Calculated properties

- an O vacancy near the interface of orthorhombic Hf0.5Zr0.5O2(100) on amorphous Al2O3, 5.1 Å into the amorphous Al2O3 from interface 2, at a site bonded to 3 Al, Fermi level at the VBM of orthorhombic Hf0.5Zr0.5O2, against O2 molecules: r²SCAN (remark: one site in one model; not checked against measurements) E_f (q = +1) 4.26 eV, E_f (q = 0) 6.73 eV
- α-cristobalite SiO2(101) at a hydroxyl coverage of 4.9 nm⁻² (one OH per silanol Si), reaction O-H* + O-Ta(NMe2)4* → (O)2Ta(NMe2)3* + HNMe2 (later ligand exchange; following O-H* + Ta(NMe2)5 → O-Ta(NMe2)4* + HNMe2; the grafted Ta is bonded to one O of the surface), simulation cell of area 1.63 nm²: HSE06-D3(BJ)//r2SCAN+rVV10 with a ωB97M-V cluster correction (remark: r2SCAN+rVV10 missed its lab check on barriers) activation barrier (largest energy increase from a minimum to a saddle) 0.34 eV, backward activation energy from the adsorbed product complex 1.26 eV, overall activation energy (maximum energy increase from any state to any later state, including desorption) 0.52 eV
- Ru(0001) covered by a quarter monolayer of hcp-hollow O in a (2×2) structure, band of the skeletal bend at N bonded to two C and two Ru (mixed with the symmetric Ru-N stretch of N bonded to two C and two Ru; the higher in wavenumber of 2 such; one mode per cell) at the reacting site after the step Hf(NMe2)4 → Hf(NMe2)3* + NMe2*, simulation cell of 1.0 nm²: r2SCAN+rVV10 (remark: such values missed their lab check in r2SCAN+rVV10; the product may have lower forms) harmonic vibrational frequency 555 cm-1, harmonic wavenumber ν̃ of the deuterated analogue (D instead of H) 479 cm-1
- aqueous-phase scission of the silicon–germanium bond in Si(GeH3)(OH)2-GeH3 (a molecular model for SiGe) by the OH⁻ ion, with 4 extra explicit water molecules and 1 M etchant, via an associative route: LC-ωPBE-D3(BJ)/SMD//B3LYP-D4 (remark: this method missed its lab check; ωB97M-V's barriers for Ge and SiGe are far above those from measured etch rates) Gibbs energy of activation at 25 °C taken as the largest increase from the reactants or any preceding minimum 61.2 kJ/mol, log10 k (Eyring, per bond, k in s⁻¹, 25 °C, 1 M etchant) 2.1
- Ta(CH3O)2(NH2)* + H* → Ta(CH3O)(NH2)* + CH3OH* on the N-terminated ε-TaN(10-11) surface: r2SCAN+rVV10//rev-vdW-DF2 (remark: the same calculation in rev-vdW-DF2 missed its lab check; probably too high; only an estimate, as no saddle converged) Ea relative to separately adsorbed reactants 1.72 eV
- fluorinated rutile GeO2(110), with 5.6 terminal F and 5.6 bridging F per nm², band of the symmetric Ge-F stretch of F bonded to two Ge (6 modes per cell), 1.1 nm² cell: r2SCAN+rVV10 average bond length for the stretching mode 1.918 Å, longitudinal Cartesian force constant between the bonded atoms 5.6 eV/Å²
- m-HfO2, Hf-site Mg adjacent to an O monovacancy, O site, CN = 3 (Hf), d_avg = 2.08 Å, M = 0 μB (q = 0), 1 μB (q = -1), metastable at q = 0: HISS (remark: such values missed their lab check) vertical luminescence energy for conduction-band electron capture, initial defect charge 0 0.29 eV, Franck-Condon photoionization energy for electron release from charge -1 2.84 eV
- GaN, Ga-site B adjacent to Ga-site Ca, defect charge 0, Cs point symmetry: r²SCAN shortest B–N bond length at the defect 1.442 Å, net μ_spin 1 μ_B
- decomposition of SiHCl* into SiCl* and H* over Si/Ti-terminated TiSi2(131) in the C54 phase (lattice constants ordered a < b < c): rev-vdW-DF2 (remark: this method missed its lab check; further bonds break past the saddle) activation energy from the adsorbed reactant 0.37 eV
- zinc-blende AlP (F-43m), Fe on Al's site, neutral, 5 unpaired electrons, 1e20 defects/cm³: HSE06 (partly with r2SCAN force constants) + T-matrix and Boltzmann transport (remark: the same calculation in r2SCAN missed its lab check; leaves out scattering by the defect's spin or reorientation) average inverse phonon lifetime due to defects at 1 THz 0.096 ns⁻¹, average inverse phonon lifetime due to defects at 1.5 THz 0.58 ns⁻¹, average inverse phonon lifetime due to defects at 2 THz 2.5 ns⁻¹, average inverse phonon lifetime due to defects at 3 THz 54 ns⁻¹, average inverse phonon lifetime due to defects at 4 THz 78 ns⁻¹, average inverse phonon lifetime due to defects at 6 THz 57 ns⁻¹
- monoclinic ZrO2, Zr-site Ga adjacent to Zr-site Ge, charge state -3: r²SCAN QTAIM charge of a single Zr atom 4.0 Å away from the defect centre 2.65 e, QTAIM charge of a single O atom 4.4 Å away from the defect centre -1.32 e
- zinc-blende CdTe (F-43m), Os on Cd's site, net spin 1 μB at charge +1 and 2 μB at charge 0: HSE06 (remark: the spin is unsure; such values missed their lab check) reorganization energy in charge state +1, from the optimized geometry of charge state 0 0.26 eV, SHR in charge state +1, from the geometry of charge state 0 29, accepting-mode phonon energy ħΩ for charge state +1, along the +1/0 configuration coordinate 8 meV, reorganization energy in charge state 0, from the optimized geometry of charge state +1 0.26 eV, SHR in charge state 0, from the geometry of charge state +1 29, accepting-mode phonon energy ħΩ for charge state 0, along the +1/0 configuration coordinate 8 meV
- the aqueous cleavage of the Sn-O bond of Sn(OH)F2-OSn(OH)3 (a cluster model of SnO2) by HCl, 3 further explicit waters, etchant at 1 mol/L, its parts already together, a path on which the metal first binds the new group: ωB97M-V/C-PCM//B3LYP-D4 (remark: this method missed its lab check; includes the metal's uptake of water; the metal may hold too few waters; forms with a further bridge, which can be much lower, were left out) ΔG of the reactant complex vs. separated reactants (25 °C) -130.6 kJ/mol, Gibbs energy of activation Δ‡G for TS1 measured from the isolated reactants (formation of the Sn-Cl bond, 25 °C) -112.5 kJ/mol, ΔG of the intermediate vs. separated reactants (bond intact, new ligand other than H2O on the metal, 25 °C) -199.0 kJ/mol, Gibbs free energy change ΔG on going from the separated reactants to the second TS (Sn–O scission) at 25 °C -136.2 kJ/mol, Gibbs free energy change from the separated reactants to the product complex at 25 °C -156.0 kJ/mol
- interstitially incorporated O close to where an amorphous HfO2 film meets a single layer of MoS2, 0.0 Å into the monolayer MoS2 from interface 2, bonded to 1 Hf + 1 S at charge 0, bonded to 1 Hf + 1 S at charge -2: r2SCAN+rVV10 (remark: one site in one model; includes a wider rearrangement of the stack; not converged with the cell's size; the same calculation in HSE06 missed its lab check) effective correlation energy U (negative for negative-U behavior), charge state -1 0.01 eV
- hexagonal La2O3(0001) with 11.6 HCl nm⁻² adsorbed on the initially clean surface, cell area 1.20 nm²: RPBE//r2SCAN+rVV10 (remark: a rebuilt layer, which a real surface needn't reach) vacuum level shift relative to the unmodified surface, referenced to the electrostatic potential deep in the slab 1.34 eV
- α-In2Se3-type monolayer Al2SSe2 (S-Al-Se-Al-Se, bottom to top), polar initial geometry, 4-coordinated metal lower and 6-coordinated metal upper, then relaxed: PBEsol with spin-orbit coupling (remark: not checked against measurements; another form is lower than the polar one) calculated band-gap energy 1.03 eV